Calculated properties

At the r2SCAN+U level, Ga4V2O9 (C2/m, #12) shows a D_calc of 5.40 g cm⁻³ and an energy above the convex hull of competing phases of 5 meV atom⁻¹.